the reaction SiI2* → SiI* + I* on Si/Ti-terminated Ti5Si3(0001)
functional: rev-vdW-DF2
remark: the program warned about an electronic state; further bonds break past the saddle
Si-I distance in the transition state (breaking bond): 3.34 Å
magnitude of the transition state's imaginary frequency (rigid slab): 45 cm-1
net Bader charge on the adsorbate in the transition state: -0.86 e
zero-point correction to the forward barrier: -0.01 eV